{"compound": "In", "space_group": "Fm-3m", "system": "Hg substituting for In, 1 in 27", "method": "DFT (LDA)", "density of states within about 0.4 eV of the Fermi energy [states/eV per atom]": 0.436}
{"compound": "Pd6Bi3SbSe4", "space_group": "Cm", "method": "RPBE", "density of states within about 0.4 eV of the Fermi energy [states/eV per atom]": 0.357, "E_mix (ref. Pd3Bi2Se2 and Pd3Sb2Se2, both C2/m) [meV atom⁻¹]": -5.768}
{"compound": "Ge5C", "space_group": "P-1", "method": "GFN1-xTB (tight binding)", "density of states within about 0.4 eV of the Fermi energy [states/eV per atom]": 0.090}
{"compound": "Ag", "space_group": "Fm-3m", "method": "rSCAN", "density of states within about 0.4 eV of the Fermi energy [states/eV per atom]": 0.267}
{"compound": "ordered PdSi0.5Ge0.5", "space_group": "Pmc21", "system": "C_Si center, substitution level 1/8", "method": "DFT-r2SCAN", "density of states within about 0.4 eV of the Fermi energy [states/eV per atom]": 0.270}
{"compound": "TiPt2Se6", "space_group": "P-3m1", "system": "As substituting for Se (site 1 of 3), 1 in 24", "method": "PBE+D3(BJ)", "density of states within about 0.4 eV of the Fermi energy [states/eV per atom]": 0.321}
{"compound": "Pt2Ni2SiGe3", "space_group": "Pm", "method": "DFT-r2SCAN", "density of states within about 0.4 eV of the Fermi energy [states/eV per atom]": 0.317}
{"compound": "TaV2C3", "space_group": "Immm", "method": "DFT-PBEsol", "density of states within about 0.4 eV of the Fermi energy [states/eV per atom]": 0.540}
{"compound": "InMnO3", "space_group": "P63/mmc", "system": "Sn_Mn center, doped with 12.5% tin", "method": "DFT (LDA)", "remark": "not the ground state", "density of states within about 0.4 eV of the Fermi energy [states/eV per atom]": 0.197, "spin polarization ratio near the Fermi energy [%]": 19.39, "net spin magnetization integrated over the cell [Bohr magnetons]": 27.76, "largest single-site spin moment (m_max) [Bohr magnetons]": 3.767}
{"compound": "LaCu2Si2", "space_group": "I4/mmm", "system": "Zn_Cu center, substitution level 1/10", "method": "DFT-PBE", "density of states within about 0.4 eV of the Fermi energy [states/eV per atom]": 0.249}
{"compound": "ordered W0.5Mo0.5N", "space_group": "P3m1", "system": "B_N center (site 3 of 4), doped with 6.25% boron", "method": "DFT-r2SCAN", "density of states within about 0.4 eV of the Fermi energy [states/eV per atom]": 0.334}
{"compound": "TaTi2SnSe8", "space_group": "P2/m", "system": "Li_i^0 center, 24-atom simulation cell", "method": "DFT-r2SCAN", "density of states within about 0.4 eV of the Fermi energy [states/eV per atom]": 0.339}
{"compound": "delta-Ni2Al3", "space_group": "P-3m1", "method": "DFT-r2SCAN", "density of states within about 0.4 eV of the Fermi energy [states/eV per atom]": 0.272}
{"compound": "L12 Au3Ag", "space_group": "Pm-3m", "system": "neutral Au-on-Ag antisite, 32-atom cell", "method": "DFT (LDA)", "density of states within about 0.4 eV of the Fermi energy [states/eV per atom]": 0.285}
{"compound": "Hf2SSeTe2", "space_group": "Cm", "method": "PBE+D3(BJ)", "density of states within about 0.4 eV of the Fermi energy [states/eV per atom]": 0.198}
{"compound": "TiW", "space_group": "Pm-3m", "method": "vdW-DF-cx", "density of states within about 0.4 eV of the Fermi energy [states/eV per atom]": 1.422}
{"compound": "Tl2VCS", "space_group": "P-6m2", "system": "N_C center, substitution level 1/7", "method": "DFT-PBEsol", "density of states within about 0.4 eV of the Fermi energy [states/eV per atom]": 0.493, "spin polarization ratio near the Fermi energy [%]": 47.87, "net spin magnetization integrated over the cell [Bohr magnetons]": 6.942, "largest single-site spin moment (m_max) [Bohr magnetons]": 0.861}
{"compound": "IrCo3", "space_group": "P-6m2", "method": "RPBE", "density of states within about 0.4 eV of the Fermi energy [states/eV per atom]": 1.121, "spin polarization ratio near the Fermi energy [%]": -27.28, "largest single-site spin moment (m_max) [Bohr magnetons]": 1.794}
{"compound": "PtSTe", "space_group": "P3m1", "system": "Sb_S center, doped with 25% antimony", "method": "DFT (LDA)", "density of states within about 0.4 eV of the Fermi energy [states/eV per atom]": 0.305}
{"compound": "CaF2-type nickel disilicide", "system": "Pt_Ni center, substitution level 1/8", "method": "DFT-r2SCAN", "density of states within about 0.4 eV of the Fermi energy [states/eV per atom]": 0.265}
{"compound": "Li3Fe3TeO8", "space_group": "R-3m", "method": "DFT-PBEsol", "remark": "doubtful", "density of states within about 0.4 eV of the Fermi energy [states/eV per atom]": 0.398, "spin polarization ratio near the Fermi energy [%]": -86.27}
{"compound": "molybdenum ditelluride", "space_group": "P21/m", "system": "Sb_Te center (site 3 of 4), substitution level 1/16", "method": "PBE+D3(BJ)", "density of states within about 0.4 eV of the Fermi energy [states/eV per atom]": 0.361}
{"compound": "Ti2GaAs3", "space_group": "P-6m2", "system": "Si substituting for Ga, 1 in 4", "method": "DFT-PBE", "density of states within about 0.4 eV of the Fermi energy [states/eV per atom]": 0.490}
{"compound": "NbWSSe3", "space_group": "P3m1", "system": "Ta_W center, substitution level 1/4", "method": "vdW-DF-C09", "remark": "doubtful", "density of states within about 0.4 eV of the Fermi energy [states/eV per atom]": 0.488}